## SiO2 layer on Si(001) (model no. 3), Si dangling bond (backed by three Si, a model of the Pb1 centre) near the interface, 1.1 Å deep in the Si from interface 1, EF = Ev(Si), H2-molecule reservoir
r2SCAN meta-GGA results
remark: one site in one model; not checked against measurements
defect formation energy from the H-passivated site, charge state +1: 1.12 eV
defect formation energy from the H-passivated site, charge state 0: 0.99 eV
defect formation energy from the H-passivated site, charge state -1: 1.82 eV